Simulation summary

rev-vdW-DF2 predicts that cyclo[CH2CH2CH2CH2CHCH] adsorbed on Mo/Si-terminated tetragonal MoSi2(110) has a minimum adsorbate–surface C–Si distance of 1.94 Å, a minimum adsorbate–surface C–Mo distance of 2.65 Å, a minimum adsorbate–surface H–Mo distance of 2.04 Å, a r(C–H) within the adsorbate of 1.17 Å and a longest intra-adsorbate C-C bond length of 1.54 Å.